According to r²SCAN+rVV10, the etch step (*Si)2Si(OH)2 + H2O(g) → (*Si)Si(OH)3 + *SiH (H2O breaking the Si-Si back bond; once the site has reacted with 1 H2O) on Si(111), with one H on each top Si atom (1.15 nm² cell) has a change in zero-point energy from the adsorbed reactant to the transition state of -0.05 eV, a ZPE correction to the transition-state energy relative to the separated reactants of 0.05 eV, a zero-point contribution to the adsorption energy of the reactant of 0.1 eV and a zero-point energy difference, product minus isolated reactants of 0.01 eV.
At the r²SCAN+rVV10 level, the etch step (*O)3SiBr + HF(g) → (*O)3SiF + HBr(g) (HF replacing Br) on α-cristobalite SiO2(101) with 4.9 single silanols per nm² (1.63 nm² cell) shows a change in zero-point energy from the adsorbed reactant to the transition state of -0.06 eV, a ZPE correction to the transition-state energy relative to the separated reactants of 0.02 eV, a zero-point contribution to the adsorption energy of the reactant of 0.09 eV and a ZPE correction to the reaction energy (separated reactants → separated products) of -0.03 eV.
At the r²SCAN+rVV10 level, the reaction Hf(NMe2)4 → Hf(NMe2)3* + NMe2* (dissociative adsorption) on InP(110) surface without adsorbates (surface supercell of 1.47 nm²) (remark: the saddle may be that of another motion) shows a difference in zero-point energy between the transition state and the adsorbed state of -0.04 eV and a zero-point energy correction to the transition-state energy relative to the separated reactants of 0.01 eV.
At the r²SCAN+rVV10 level, the reaction Bi (adatom) + P (top layer) → Bi (top layer) + P (adatom) (an adatom's exchange into the top layer) on clean (110)-oriented GaP surface (surface supercell of 1.25 nm²) shows a ΔE_ZPE of activation of -0.02 eV and a difference in zero-point energy between products and reactants (products minus reactants) of -0.02 eV.
According to r²SCAN+rVV10, the reaction NH2* → NH* + H* (decomposition of an adsorbed fragment; the group's H moves to a surface C atom that is two bonds from its site) at two neighbouring top atoms (C-NH2 and bare C) on otherwise H-covered 4H-SiC(000-1) (surface supercell of 0.98 nm²) has a ΔE_ZPE of activation of -0.17 eV and a difference in zero-point energy between products and reactants (products minus reactants) of -0.08 eV.
At the r²SCAN+rVV10 level, the reaction N-H* + SiMe3(OMe) → N-SiMe3* + MeOH (first ligand exchange) on β-Si3N4(0001), surface coverage 6.0 NH2 nm⁻² and 6.0 NH nm⁻² (surface supercell of 1.50 nm²) shows a difference in zero-point energy between the transition state and the adsorbed state of -0.02 eV, a zero-point energy correction to the transition-state energy relative to the separated reactants of -0.01 eV, a ZPE contribution to the adsorption energy of the precursor state before reaction of 0.01 eV and a ZPE correction to the reaction energy, separated reactants → separated products of 0.00 eV.
At the r²SCAN+rVV10 level, the reaction Zn (adatom) + Ga (top layer) → Zn (top layer) + Ga (adatom) (an adatom's exchange into the top layer) on clean (110)-oriented GaSb surface (surface supercell of 1.58 nm²) shows a ΔE_ZPE of activation of -0.01 eV and a difference in zero-point energy between products and reactants (products minus reactants) of -0.01 eV.
At the r²SCAN+rVV10 level, the etch step *PtCl + *Cl → PtCl2(g) (the Pt is an adatom, and takes Cl from the terrace) on Pt(111) with 0.9 Cl/nm² on the terrace (cell area 1.07 nm²) (remark: its electronic state is in doubt; the saddle may be that of another motion) shows a ZPE correction to Ea of -0.01 eV.